DFT results

La2YPt2 (P4/mbm), neutral Y vacancy, 30-atom cell; r2SCAN meta-GGA; mean outward displacement of first-shell atoms from the defect site 0.237 Å; max. displacement of host atoms 0.238 Å
TaMo8 (I4/mmm), (110) surface, 13.3 Å film; TM; density of states within about 0.2 eV of the Fermi energy 0.755 states/eV per atom
NbReS₄ (P-1), 2D form, thickness 1 layer; r2SCAN+D3(BJ); ΔE_f -0.89 eV atom⁻¹
RhCo (110) (P4mm), 7.4 Å thick layer; PET-OMat-S (machine-learned potential); surface energy γ 2.33 J m-2
Pt₅SSe₄Te₅ (P3m1); HISS; density of states within about 0.4 eV of the Fermi energy 0.261 states/eV per atom
Sr₃MgIn (C2/c); DFT (PBEsol); density of states within about 0.4 eV of the Fermi energy 0.747 states/eV per atom
NdScO3 (Pnma), (100) surface, 5.7 Å film; DFT (PBEsol) (remark: doubtful: the run may have ended in a false, metastable or unconverged electronic or spin state); surface energy γ 1.18 J m-2
Hf5TiC6 (P4/mmm), neutral Hf vacancy (site 3 of 3), 48-atom cell; DFT (PBEsol); density of states within about 0.4 eV of the Fermi energy 0.211 states/eV per atom
CsLiPbSe2 (C2/m); r2SCAN+rVV10 (remark: doubtful); hole conductivity effective mass (directional harmonic mean) 2.050 m_e
Eu₃Bi₂S₄F₄ (I4/mmm), 2D form, 2 layers thick; rVV10; average nearest-neighbour interatomic distance 2.594 Å; height difference Δz between the highest and lowest atoms 28.90 Å; mean interlayer d-spacing 16.11 Å
MgYAu₄Al₂ (R-3m), neutral vacancy on the Au sublattice (V(Au)) (14-fold site), 32-atom supercell, referenced to the pure elements; DFT (PBEsol); ΔE_f 0.99 eV
Na2ZrF6 (P-31m), neutral Ar interstitial, 27-atom cell; DFT (PBEsol); max. displacement of host atoms 1.772 Å